{"compound": "trigonal Pt3 Se4 Te2", "space_group": "P3m1, #156", "method": "rVV10", "volume [Å³/atom]": 23}
{"compound": "rhombohedral Co3 Ga1 Mg2", "space_group": "R-3m, #166", "system": "biaxial ε∥ = +2%, (0001) plane", "method": "HSE06 hybrid DFT", "remark": "doubtful", "volume [Å³/atom]": 16}